Relaxed structures from a DFT study of C on O's site in a stack of monoclinic HfO2(001) between TiN(111) electrodes

They can include metastable forms and reference structures, such as a clean host or a free molecule. Learned potentials proposed many of the starting structures, and made any amorphous part.

A periodic cell (CHf72N60O143Ti80, net moment 0.2 μB), relaxed in r2SCAN:
356
Lattice="15.3412 0 0 0 10.3626 0 -0.6477 1.15 25.4566" pbc="T T T"
Ti 6.401 5.34 -0.002
Ti 4.832 7.941 0.013
Ti 6.418 0.141 0.078
Ti 9.388 0.057 0.127
Ti 0.264 0.18 0.078
Ti 1.724 2.686 0.102
Ti 4.856 2.673 0.058
Ti 7.922 2.741 0.087
Ti 9.388 5.299 0.099
Ti 0.225 5.366 0.093
Ti 1.725 7.906 0.118
Ti 7.872 7.917 0.063
N 1.83 0.963 1.139
N 11.008 0.981 1.123
N 14.056 1.01 1.13
N 0.241 3.579 1.147
N 3.316 3.564 1.134
N 6.373 3.596 1.136
N 12.528 3.603 1.112
N 1.814 6.148 1.109
N 4.829 6.164 1.122
N 10.998 6.16 1.09
N 14.02 6.199 1.124
N 0.21 8.771 1.142
N 12.508 8.787 1.097
N 4.831 0.975 1.155
N 7.912 0.995 1.222
N 9.465 3.558 1.159
N 7.901 6.171 1.167
N 3.303 8.744 1.16
N 6.382 8.742 1.171
N 9.447 8.713 1.17
Ti 12.513 7.005 2.249
Ti 3.311 1.806 2.333
Ti 12.532 1.826 2.291
Ti 4.838 4.428 2.296
Ti 11.011 4.432 2.295
Ti 14.031 4.433 2.291
Ti 1.797 4.454 2.335
Ti 3.308 6.993 2.31
Ti 9.442 7.041 2.325
Ti 1.79 9.619 2.347
Ti 4.842 9.613 2.336
Ti 10.991 9.618 2.326
Ti 14.035 9.614 2.299
Ti 0.253 1.839 2.372
Ti 6.396 1.861 2.378
Ti 9.435 1.866 2.368
Ti 7.893 4.443 2.362
Ti 0.23 7.044 2.354
Ti 6.385 7.007 2.357
Ti 7.915 9.608 2.39
N 12.509 5.297 3.527
N 14.034 7.891 3.546
N 1.781 2.685 3.59
N 4.837 2.705 3.579
N 7.914 2.715 3.609
N 10.988 2.703 3.573
N 14.04 2.7 3.555
N 0.248 5.279 3.567
N 3.31 5.294 3.573
N 6.366 5.295 3.58
N 9.443 5.284 3.58
N 1.77 7.872 3.599
N 4.838 7.881 3.581
N 7.911 7.879 3.601
N 10.979 7.887 3.554
N 0.235 10.459 3.585
N 3.302 10.47 3.591
N 6.371 10.481 3.595
N 9.46 10.478 3.602
N 12.506 10.485 3.558
Ti 4.825 0.961 4.825
Ti 7.911 0.989 4.83
Ti 14.049 0.964 4.812
Ti 0.24 3.549 4.797
Ti 12.506 3.54 4.785
Ti 3.297 3.554 4.805
Ti 6.378 3.569 4.825
Ti 1.763 6.141 4.831
Ti 4.827 6.139 4.809
Ti 14.066 6.129 4.75
Ti 7.904 6.177 4.824
Ti 10.957 6.163 4.787
Ti 0.241 8.745 4.836
Ti 3.285 8.732 4.83
Ti 9.431 8.746 4.849
Ti 12.501 8.742 4.768
Ti 6.378 8.755 4.832
Ti 1.752 0.953 4.853
Ti 10.99 0.98 4.853
Ti 9.438 3.555 4.857
N 12.466 6.996 5.925
N 0.236 1.798 6.01
N 3.309 1.823 6.027
N 6.372 1.827 6.017
N 9.467 1.839 6.024
N 1.781 4.394 6.012
N 7.9 4.43 6.047
N 10.967 4.413 5.987
N 14.047 4.397 5.965
N 4.821 4.46 5.991
N 0.237 6.966 6.028
N 3.299 7.01 6.031
N 6.371 7.003 6.01
N 9.447 7.006 5.995
N 4.816 9.643 6.002
N 7.9 9.607 6.048
N 10.972 9.61 6.045
N 14.055 9.589 6
N 12.483 1.838 6.057
N 1.774 9.564 6.059
Ti 12.543 5.265 7
Ti 13.91 7.802 7.015
Ti 1.763 2.661 7.149
Ti 14.063 2.655 7.067
Ti 4.874 2.757 7.068
Ti 0.221 5.184 7.126
Ti 6.369 5.253 7.122
Ti 9.459 5.325 7.118
Ti 4.887 7.925 7.061
Ti 6.376 10.444 7.118
Ti 12.58 10.377 7.137
Ti 9.416 10.516 7.135
Ti 7.905 2.666 7.199
Ti 3.314 5.28 7.172
Ti 1.751 7.835 7.187
Ti 7.914 7.84 7.167
Ti 11.027 7.911 7.157
Ti 0.233 10.441 7.155
Ti 3.324 10.456 7.187
Ti 11.008 2.771 7.261
O 3.296 3.456 8.391
O 13.837 5.911 8.401
O 3.339 8.61 8.394
O 7.918 0.87 8.547
O 13.923 1.041 8.469
O 0.381 3.546 8.523
O 6.226 3.518 8.477
C 12.686 8.553 8.493
O 6.25 8.697 8.475
O 7.973 6.088 8.572
O 0.595 8.626 8.776
O 11.197 2.896 9.289
Hf 4.209 1.819 9.644
Hf 4.258 6.991 9.637
Hf 9.509 1.915 9.679
Hf 9.496 7.077 9.654
Hf 14.573 7.3 9.701
Hf 12.248 4.539 9.807
Hf 2.095 4.636 9.79
Hf 15.005 2.106 9.853
Hf 7.279 4.519 9.933
Hf 2.142 9.681 9.868
Hf 7.252 9.732 9.938
Hf 12.383 9.836 10.11
O 5.591 0.54 10.318
O 5.61 5.7 10.312
O 10.679 5.673 10.399
O 0.508 5.798 10.365
O 10.593 10.736 10.367
O 0.586 0.484 10.486
O 13.783 3.488 10.784
O 8.748 3.379 10.94
O 8.726 8.54 10.902
O 3.527 3.393 10.958
O 3.599 8.529 10.964
O 13.861 8.662 11.089
O 3.171 0.786 11.205
O 8.277 0.797 11.243
O 13.55 0.931 11.236
O 3.151 5.958 11.18
O 8.297 5.978 11.228
O 13.401 6.074 11.177
O 0.988 3.354 11.384
O 6.309 3.58 11.596
O 6.319 8.787 11.621
O 1.172 8.705 11.668
O 11.41 8.753 11.668
O 11.479 3.708 11.813
Hf 4.724 4.825 12.119
Hf 14.924 4.894 12.066
Hf 4.722 10.02 12.143
Hf 9.859 4.865 12.21
Hf 9.825 10.026 12.187
Hf 15.018 10.036 12.233
Hf 2.452 2.307 12.536
Hf 7.574 2.277 12.573
Hf 12.694 2.326 12.571
Hf 7.564 7.447 12.564
Hf 2.462 7.453 12.575
Hf 12.709 7.473 12.614
O 11.09 1.07 12.931
O 5.962 6.227 12.94
O 0.914 1.048 13.025
O 5.971 1.046 12.952
O 0.875 6.168 12.978
O 11.063 6.296 12.972
O 4.052 3.363 13.517
O 14.275 3.388 13.478
O 9.144 8.533 13.543
O 4.046 8.556 13.54
O 9.157 3.356 13.554
O 14.292 8.544 13.615
O 3.588 0.732 13.793
O 8.711 0.713 13.811
O 3.605 5.896 13.795
O 8.701 5.899 13.823
O 13.814 5.904 13.797
O 13.854 0.716 13.85
O 1.64 3.111 14.289
O 6.769 3.037 14.352
O 1.674 8.199 14.384
O 6.771 8.207 14.36
O 11.919 8.192 14.441
O 11.954 2.957 14.46
Hf 0.046 1.829 14.787
Hf 5.14 1.812 14.768
Hf 10.271 1.803 14.787
Hf 0.033 6.987 14.789
Hf 5.145 6.992 14.775
Hf 10.261 6.997 14.797
Hf 2.919 4.429 15.188
Hf 8.034 4.41 15.202
Hf 13.158 4.422 15.202
Hf 2.918 9.605 15.2
Hf 8.026 9.592 15.202
Hf 13.176 9.601 15.243
O 11.469 5.54 15.538
O 11.472 10.717 15.54
O 1.282 5.607 15.586
O 6.384 5.595 15.57
O 1.272 10.788 15.581
O 6.382 10.772 15.566
O 4.472 3.297 16.14
O 14.715 3.308 16.146
O 9.602 3.294 16.163
O 4.477 8.474 16.15
O 9.596 8.48 16.174
O 14.732 8.469 16.207
O 4.025 0.761 16.416
O 9.127 0.762 16.403
O 4.025 5.942 16.432
O 9.129 5.944 16.427
O 14.248 5.954 16.431
O 14.26 0.773 16.454
O 7.222 3.635 16.995
O 2.122 3.66 17.002
O 7.23 8.818 17.014
O 2.147 8.869 17.047
O 12.408 3.731 17.1
O 12.403 8.903 17.112
Hf 0.476 4.846 17.41
Hf 5.579 4.821 17.4
Hf 10.698 4.833 17.405
Hf 0.474 10.02 17.432
Hf 5.574 9.997 17.397
Hf 10.686 10.004 17.394
Hf 3.342 2.242 17.813
Hf 8.464 2.237 17.81
Hf 13.597 2.247 17.839
Hf 3.342 7.419 17.832
Hf 8.47 7.417 17.835
Hf 13.6 7.428 17.865
O 11.885 1.13 18.114
O 11.879 6.333 18.124
O 6.835 1.01 18.214
O 1.685 1.092 18.174
O 6.835 6.198 18.224
O 1.691 6.258 18.192
O 4.907 3.342 18.765
O 10.023 3.331 18.769
O -0.185 3.36 18.776
O -0.179 8.541 18.829
O 4.909 8.522 18.775
O 10.024 8.524 18.796
O 9.562 5.861 19.032
O 9.541 11.031 18.996
O 4.458 11.061 19.032
O 4.464 5.88 19.066
O 14.689 5.882 19.059
O 14.689 11.051 19.074
O 2.557 2.964 19.644
O 7.638 2.991 19.6
O 7.653 8.156 19.65
O 12.873 2.851 19.747
O 2.56 8.123 19.679
O 12.858 8.056 19.78
Hf 11.158 1.733 19.99
Hf 6.031 1.769 20.02
Hf 6.045 6.939 20.044
Hf 11.148 6.936 20.027
Hf 0.901 1.799 20.062
Hf 0.89 6.982 20.081
Hf 3.742 4.394 20.433
Hf 8.917 4.364 20.433
Hf 14.034 4.39 20.448
Hf 3.747 9.582 20.419
Hf 8.893 9.593 20.435
Hf 14.042 9.576 20.493
O 12.333 5.479 20.684
O 12.343 10.646 20.728
O 2.111 5.565 20.812
O 2.12 10.742 20.781
O 7.294 5.588 20.951
O 7.258 10.765 20.957
O 10.553 3.295 21.316
O 0.213 3.238 21.42
O 5.298 3.224 21.372
O 5.323 8.417 21.373
O 10.468 8.464 21.397
O 0.2 8.404 21.494
O 9.957 11.068 21.54
O 9.958 5.88 21.646
O 4.888 11.055 21.644
O 4.922 5.834 21.716
O -0.26 5.866 21.711
O -0.252 11.05 21.704
O 8.106 3.464 22.157
O 2.941 3.661 22.236
O 8.013 8.706 22.28
O 3.001 8.885 22.271
O 13.267 3.833 22.365
O 13.278 9.067 22.512
Hf 6.438 4.578 22.61
Hf 6.335 9.842 22.644
Hf 1.279 4.752 22.715
Hf 11.526 4.77 22.68
Hf 1.32 9.94 22.748
Hf 11.452 9.928 22.7
Hf 14.024 2.027 22.857
Hf 4.024 2.133 22.945
Hf 9.681 2.292 22.94
Hf 4.101 7.32 22.928
Hf 14.07 7.252 22.914
Hf 9.418 7.452 22.933
O 12.085 1.478 23.114
O 12.154 6.622 23.165
O 2.249 1.259 23.333
O 2.472 6.275 23.317
O 5.656 3.101 24.067
O 5.711 8.291 24.084
O -0.148 3.032 24.198
O 7.325 5.598 24.161
O 4.495 10.783 24.246
O 7.231 10.763 24.238
O 10.099 10.909 24.225
O 8.697 2.932 24.533
Ti 11.909 1.277 25.249
Ti 2.64 6.388 25.33
Ti 11.902 6.47 25.261
Ti 2.663 1.174 25.357
Ti 10.365 3.868 25.413
Ti 10.322 9.079 25.396
Ti 13.412 9.102 25.396
Ti 13.435 3.888 25.452

A periodic cell (CHf72N60O143Ti80, net moment 1 μB), relaxed in r2SCAN:
356
Lattice="15.3412 0 0 0 10.3626 0 -0.6477 1.15 25.4566" pbc="T T T"
Ti 6.447 5.384 0
Ti 4.876 7.967 0.018
Ti 9.421 0.092 0.136
Ti 0.306 0.229 0.076
Ti 6.468 0.176 0.08
Ti 1.765 2.729 0.109
Ti 4.902 2.712 0.061
Ti 7.973 2.8 0.097
Ti 9.435 5.345 0.117
Ti 0.264 5.413 0.097
Ti 1.764 7.946 0.113
Ti 7.919 7.959 0.061
N 1.875 1.008 1.137
N 11.052 1.028 1.133
N 14.101 1.062 1.132
N 3.366 3.606 1.136
N 6.417 3.642 1.141
N 12.57 3.656 1.123
N 1.86 6.193 1.112
N 4.877 6.205 1.126
N 11.044 6.207 1.101
N 14.06 6.248 1.13
N 0.254 8.818 1.14
N 12.553 8.836 1.1
N 4.874 1.015 1.154
N 7.954 1.047 1.226
N 0.283 3.63 1.152
N 9.511 3.606 1.172
N 7.945 6.216 1.178
N 3.346 8.783 1.159
N 6.431 8.784 1.172
N 9.491 8.756 1.185
Ti 3.358 1.853 2.334
Ti 12.586 1.887 2.292
Ti 1.849 4.502 2.332
Ti 4.891 4.477 2.306
Ti 11.052 4.485 2.316
Ti 14.078 4.489 2.304
Ti 3.354 7.042 2.312
Ti 9.49 7.087 2.345
Ti 12.56 7.061 2.262
Ti 1.838 9.667 2.336
Ti 4.891 9.658 2.334
Ti 11.048 9.671 2.331
Ti 14.079 9.671 2.298
Ti 0.3 1.895 2.376
Ti 6.437 1.906 2.373
Ti 9.477 1.916 2.38
Ti 7.937 4.489 2.37
Ti 0.276 7.088 2.358
Ti 6.441 7.061 2.373
Ti 7.957 9.655 2.398
N 9.513 0.171 3.608
N 12.56 0.185 3.558
N 1.832 2.741 3.591
N 4.89 2.753 3.586
N 7.968 2.765 3.619
N 11.042 2.767 3.586
N 14.086 2.767 3.562
N 0.29 5.343 3.575
N 3.358 5.341 3.572
N 6.42 5.347 3.592
N 9.502 5.346 3.592
N 12.563 5.365 3.55
N 1.824 7.921 3.59
N 4.893 7.926 3.585
N 7.964 7.93 3.613
N 11.037 7.941 3.565
N 14.085 7.949 3.552
N 0.287 10.519 3.578
N 3.356 10.519 3.586
N 6.428 10.524 3.602
Ti 1.811 1.002 4.845
Ti 4.894 1.003 4.822
Ti 14.103 1.038 4.808
Ti 11.033 1.054 4.847
Ti 0.3 3.625 4.791
Ti 3.353 3.607 4.808
Ti 6.449 3.628 4.835
Ti 12.556 3.632 4.826
Ti 1.824 6.19 4.834
Ti 4.864 6.179 4.81
Ti 7.963 6.222 4.845
Ti 11.039 6.226 4.826
Ti 14.105 6.222 4.796
Ti 0.288 8.811 4.808
Ti 3.359 8.786 4.821
Ti 6.42 8.784 4.839
Ti 9.483 8.802 4.828
Ti 12.576 8.806 4.793
Ti 7.974 1.053 4.855
Ti 9.491 3.649 4.86
N 0.302 1.866 6.011
N 3.362 1.866 6.024
N 6.424 1.876 6.015
N 9.512 1.903 6.037
N 12.535 1.933 6.048
N 1.836 4.45 6.009
N 4.875 4.509 6.002
N 11.039 4.493 6.031
N 14.109 4.492 5.989
N 0.291 7.047 6.023
N 3.362 7.048 6.019
N 9.5 7.054 6.013
N 12.555 7.103 5.996
N 1.835 9.624 6.021
N 4.88 9.684 6.006
N 11.05 9.676 5.987
N 14.114 9.656 6.007
N 7.953 4.483 6.061
N 6.45 7.072 6.05
N 7.963 9.665 6.051
Ti 1.826 2.743 7.131
Ti 14.137 2.74 7.068
Ti 4.929 2.795 7.068
Ti 0.288 5.263 7.142
Ti 6.42 5.317 7.12
Ti 9.482 5.335 7.136
Ti 12.628 5.389 7.078
Ti 1.825 7.913 7.128
Ti 14.062 7.892 7.096
Ti 4.918 7.963 7.067
Ti 10.983 7.989 7.121
Ti 0.291 10.467 7.138
Ti 6.429 10.498 7.123
Ti 12.656 10.543 7.107
Ti 7.945 2.709 7.19
Ti 3.352 5.317 7.191
Ti 3.37 10.49 7.186
Ti 9.539 10.461 7.193
Ti 11.014 2.82 7.255
Ti 8.093 7.953 7.271
O 14.089 1.143 8.363
O 3.377 3.445 8.397
O 14.117 6.228 8.371
O 3.403 8.611 8.399
O 6.35 8.745 8.431
O 7.902 0.966 8.543
O 6.309 3.557 8.452
O 0.449 3.519 8.552
O 8.031 6.109 8.614
O 0.456 8.667 8.569
C 9.614 8.889 8.597
O 11.208 2.872 9.249
Hf 4.241 1.776 9.646
Hf 11.722 9.355 9.646
Hf 9.567 1.817 9.694
Hf 4.223 6.952 9.658
Hf 2.111 4.536 9.794
Hf 9.534 7.108 9.811
Hf 2.143 9.701 9.78
Hf 14.978 2.08 9.922
Hf 12.195 4.482 9.85
Hf 14.863 7.339 9.931
Hf 7.309 9.701 9.931
Hf 7.295 4.533 9.954
O 5.628 0.511 10.322
O 5.595 5.672 10.33
O 0.542 5.663 10.436
O 0.588 10.77 10.45
O 10.633 5.539 10.468
O 10.816 0.499 10.607
O 13.772 3.525 10.758
O 13.534 8.678 10.842
O 8.709 3.291 10.917
O 3.494 3.312 10.965
O 3.444 8.486 10.975
O 8.532 8.467 11.084
O 3.159 0.716 11.165
O 8.342 0.723 11.249
O 3.139 5.894 11.179
O 13.464 6.073 11.178
O 13.662 1.025 11.274
O 8.27 5.905 11.31
O 0.954 3.233 11.391
O 0.867 8.371 11.38
O 11.057 8.363 11.448
O 6.278 3.529 11.583
O 6.181 8.674 11.553
O 11.407 3.549 11.812
Hf 4.689 4.759 12.124
Hf 14.874 4.789 12.104
Hf 4.696 9.941 12.122
Hf 14.873 9.979 12.117
Hf 9.821 4.768 12.244
Hf 9.798 9.933 12.235
Hf 2.4 2.199 12.538
Hf 2.366 7.382 12.536
Hf 12.58 7.409 12.512
Hf 7.529 2.212 12.561
Hf 12.612 2.184 12.588
Hf 7.486 7.396 12.596
O 5.935 0.973 12.949
O 0.86 0.89 12.998
O 0.838 6.071 12.998
O 11.055 6.142 13.037
O 5.897 6.15 12.97
O 11.091 0.883 13.082
O 3.99 3.308 13.516
O 14.201 3.281 13.472
O 14.175 8.449 13.465
O 3.964 8.489 13.519
O 9.098 3.266 13.565
O 9.082 8.462 13.609
O 8.658 0.643 13.822
O 3.545 0.68 13.779
O 13.757 5.823 13.79
O 3.517 5.86 13.782
O 13.797 10.981 13.843
O 8.661 5.838 13.863
O 1.57 3.038 14.259
O 6.711 2.997 14.331
O 1.543 8.229 14.253
O 11.796 8.214 14.323
O 6.675 8.193 14.354
O 11.875 2.909 14.481
Hf -0.048 6.935 14.745
Hf 10.209 1.737 14.827
Hf -0.023 1.751 14.758
Hf 5.09 1.766 14.763
Hf 5.067 6.944 14.773
Hf 10.204 6.941 14.813
Hf 2.847 4.375 15.167
Hf 7.973 4.358 15.215
Hf 13.093 4.358 15.202
Hf 7.973 9.535 15.223
Hf 13.085 9.538 15.204
Hf 2.849 9.555 15.166
O 11.446 5.531 15.585
O 1.232 5.593 15.575
O 6.336 5.566 15.58
O 6.343 10.747 15.578
O 11.44 10.693 15.611
O 1.24 10.766 15.582
O 4.417 3.26 16.131
O 14.665 3.257 16.128
O 4.411 8.441 16.139
O 14.655 8.436 16.134
O 9.546 3.256 16.184
O 9.551 8.434 16.207
O 3.968 5.901 16.421
O 14.201 5.916 16.426
O 3.971 11.082 16.402
O 9.078 11.077 16.427
O 14.21 11.09 16.44
O 9.084 5.902 16.452
O 2.061 3.616 16.975
O 7.159 3.59 17
O 2.06 8.788 16.982
O 7.171 8.772 17.021
O 12.36 3.687 17.11
O 12.334 8.825 17.079
Hf 0.429 4.819 17.395
Hf 5.534 4.801 17.401
Hf 10.66 4.809 17.425
Hf 0.427 9.993 17.406
Hf 5.527 9.976 17.394
Hf 10.647 9.97 17.423
Hf 3.297 2.213 17.799
Hf 8.424 2.21 17.828
Hf 13.561 2.21 17.833
Hf 3.293 7.392 17.817
Hf 13.553 7.39 17.85
Hf 8.434 7.388 17.854
O 11.86 1.084 18.143
O 1.653 1.043 18.171
O 6.798 0.979 18.229
O 1.66 6.212 18.195
O 6.797 6.17 18.238
O 11.848 6.292 18.156
O -0.224 3.333 18.762
O 4.864 3.319 18.76
O 9.987 3.306 18.787
O -0.226 8.512 18.792
O 4.863 8.498 18.767
O 9.988 8.497 18.826
O 4.417 11.045 19.02
O 9.504 11.014 19.018
O 9.529 5.845 19.053
O 4.423 5.866 19.061
O 14.655 5.859 19.055
O 14.655 11.027 19.065
O 2.514 2.96 19.625
O 7.602 2.984 19.61
O 2.507 8.133 19.646
O 7.614 8.152 19.661
O 12.846 2.834 19.754
O 12.823 8.047 19.774
Hf 11.13 1.721 20.002
Hf 0.866 1.786 20.048
Hf 5.989 1.763 20.018
Hf 6.006 6.935 20.046
Hf 11.115 6.931 20.044
Hf 0.856 6.967 20.067
Hf 3.706 4.385 20.425
Hf 8.887 4.354 20.445
Hf 14.002 4.378 20.444
Hf 3.712 9.571 20.409
Hf 8.85 9.589 20.463
Hf 14.009 9.563 20.484
O 12.308 5.474 20.698
O 12.307 10.621 20.731
O 2.092 5.574 20.818
O 2.095 10.745 20.784
O 7.276 5.594 20.955
O 7.227 10.777 20.977
O 10.538 3.301 21.328
O 0.192 3.236 21.409
O 5.282 3.244 21.373
O 5.301 8.436 21.373
O 10.437 8.466 21.422
O 0.18 8.405 21.474
O 4.848 11.072 21.627
O 9.934 11.072 21.56
O 4.901 5.848 21.712
O -0.277 5.865 21.706
O 9.937 5.885 21.67
O -0.274 11.052 21.694
O 8.088 3.47 22.175
O 2.914 3.662 22.23
O 7.974 8.723 22.305
O 2.971 8.878 22.26
O 13.261 3.847 22.377
O 13.272 9.07 22.513
Hf 6.425 4.609 22.622
Hf 1.262 4.765 22.719
Hf 11.521 4.787 22.688
Hf 6.291 9.882 22.671
Hf 11.448 9.938 22.704
Hf 1.31 9.963 22.74
Hf 14.051 2.053 22.862
Hf 4.031 2.163 22.942
Hf 9.669 2.308 22.944
Hf 4.097 7.338 22.93
Hf 14.084 7.265 22.913
Hf 9.372 7.46 22.944
O 12.124 1.475 23.113
O 12.185 6.619 23.182
O 2.274 1.26 23.336
O 2.478 6.279 23.324
O 5.676 3.135 24.068
O 7.366 5.644 24.15
O 5.726 8.311 24.091
O -0.095 3.086 24.183
O 4.561 10.803 24.22
O 7.272 10.801 24.233
O 10.134 10.945 24.239
O 8.733 2.975 24.551
Ti 11.948 1.32 25.249
Ti 2.669 6.421 25.335
Ti 11.94 6.507 25.272
Ti 2.706 1.209 25.359
Ti 10.402 3.906 25.424
Ti 13.477 3.935 25.448
Ti 10.356 9.119 25.411
Ti 13.454 9.144 25.398
